With DFT-PBE, we obtain for LaYAl2O6 (No. 155) a me* of 1.28 m₀.
Calculations on Ge2SiN4 (No. 9) ([010] axis strained uniaxially by -1%) with DFT-PBEsol yield a me* of 0.31 m₀.